{"compound": "rhombohedral CdSnSeTe", "space_group": "R3m", "method": "PET-MAD-S 1.6 (machine-learned potential)", "volume [Å³ per atom]": 27.8}
{"compound": "Sn4TiS10", "system": "two-dimensional crystal", "method": "hybrid DFT (HSE06)", "theoretical widest gap near the Fermi level [eV]": 1.509, "theoretical gap between filled and empty levels [eV]": 1.509}
{"compound": "rutile CrO2", "space_group": "P42/mnm", "method": "AM05", "density of states within about 0.4 eV of the Fermi level [states/eV per atom]": 0.340, "spin polarisation near the Fermi level [%]": 97.57, "largest spin moment on one atom [μB]": 2.013}
{"compound": "trigonal ZrTiS2Se2", "space_group": "P-3m1", "system": "neutral O_i, supercell size: 24 atoms, reference: pure elements", "method": "DFT (r2SCAN)", "remark": "doubtful: it includes the strain energy of another functional's geometry", "formation energy [eV]": 1.33}